DFT results

Compound & Space group & System & Functional & Remark & Result \\
\hline
CaMgZn4Al4Ge4 & P3m1 & - & r2SCAN & - & magnetic moment per atom 0.00 μ_B/atom \\
ZnPt3O7 & R-3 & temperature: 300, mass of: Pt, mass: 58.7 & Boltzmann equation in r²SCAN, with Pt's mass set to 58.7 & - & Tr(κ$_{ph}$)/3 at T = 300 K from the phonon Boltzmann equation at the r2SCAN level, with one atomic species assigned a different mass 35.63 W m-1 K-1; maximum directional κ$_{L}$ at 300 K from the r2SCAN phonon Boltzmann transport equation with one element's mass modified 49.13 W m-1 K-1; κ$_{lat}$ along the lowest-conductivity axis (T = 300 K, BTE, r²SCAN, mass of one atomic species changed) 8.64 W m-1 K-1; ratio of κ$_{ph}$ along the most conductive direction to that along the least conductive at 300 K with one element assigned a different mass (Boltzmann transport, r²SCAN meta-GGA) 5.69; direction-averaged κ$_{L}$ at 300 K without isotope scattering (r2SCAN phonon BTE, modified atomic mass for one element) 36.40 W m-1 K-1; mean relative phonon linewidth at 300 K (BTE, r2SCAN, one element's mass changed) 0.60 % \\
Nb3TeIBr3Cl3 & Cm & - & r²SCAN+rVV10 & - & theoretical density 4.92 g/cm^3; energy above the convex hull of competing phases 38 meV per atom; crystal binding energy relative to isolated atoms 4.16 eV atom⁻¹ \\
LiLuMg$_{18}$Se$_{16}$S$_{4}$ & No. 83 & - & r²SCAN+rVV10 & - & formation energy from the elements -1.55 eV atom⁻¹ \\
InO (indium monoxide) & No. 61 & - & r2SCAN & - & theoretical density 5.56 g/cm^3; energy above the convex hull of competing phases 93 meV per atom; crystal binding energy relative to isolated atoms 4.07 eV atom⁻¹ \\
Ca2IrO4 & P-62m & - & r²SCAN, with independent particles & - & optical constant k of the film at 365 nm 0.38; optical constant n of the film at a wavelength of 365 nm 2.36 \\
Sc$_{3}$Os$_{3}$Ge$_{2}$Si(10$\bar{1}$1) slab & No. 189 & - & r2SCAN & - & γ$_{surf}$ 2.29 J/m² \\
Tc$_{5}$BeSi$_{2}$(100) slab & No. 140 & - & r2SCAN & - & γ$_{surf}$ 2.84 J/m² \\
Na8CaPdSc4O12 & P-1 & - & r²SCAN+rVV10 & - & theoretical density 3.62 g/cm^3; energy above the convex hull of competing phases 22 meV per atom; crystal binding energy relative to isolated atoms 5.15 eV atom⁻¹ \\
NH$_{4}$In$_{8}$(PH$_{4}$)I$_{10}$ & No. 1 & - & r²SCAN+rVV10 & - & bulk modulus B$_{0}$ 15 GPa \\
Sc$_{3}$ZrCoRh$_{3}$SbTe$_{3}$ & No. 8 & - & r²SCAN with the gap of HSE06, with independent particles & - & optical constant k of the film at 365 nm 2.15; optical constant n of the film at a wavelength of 365 nm 3.54 \\
Co2V2O7 & P21/c & temperature: 300 & Boltzmann equation in r²SCAN+U & without scattering by spins & average lattice thermal conductivity at 300 K (r2SCAN+U) 5.71 W m-1 K-1; lowest directional κ$_{L}$ at 300 K (r2SCAN+U, phonon BTE) 4.89 W m-1 K-1; r2SCAN+U Boltzmann-transport phonon thermal conductivity anisotropy factor (highest/lowest direction) at T = 300 K 1.27 \\
K$_{3}$C$_{4}$S(0001) slab & No. 166 & - & r²SCAN+rVV10 & - & γ$_{surf}$ 0.08 J/m² \\
AcP (actinium phosphide) & No. 225 & temperature: 600, bands: hse06, carriers: electrons, doping: 19 & strained cells' stresses (r²SCAN) & - & longitudinal modulus used as AMSET input 129 GPa \\
Ba$_{2}$ScGaO$_{5}$ & No. 74 & - & TASK & - & theoretical TASK band gap indirectness (E$_{dir}$ − E$_{g}$) 0.00 eV \\
CuZn$_{2}$GaSe$_{4}$ & No. 82 & - & r2SCAN & - & electronic contribution to the dielectric constant from r2SCAN 7.70 \\